First-principles data

InGaZnO₄ (amorphous, low density, 5.24 g/cm³), H atom (neighbours In at 1.85 Å (which has 4 O), In at 2.12 Å (5 O); nearest O at 2.62 and 2.64 Å) at interstitial H (charge -1; as H on metal; nearest metals In at 1.9 Å, In at 2.1 Å, Ga at 3.1 Å, Zn at 3.3 Å and Zn at 3.5 Å) by r2SCAN (remark: such values missed their lab check, which had only other elements; a learned potential made the glass; usually not the lowest form at this charge) → C_Q (e²qQ/h) of ²H 0.056 MHz, electric field gradient asymmetry parameter 0.06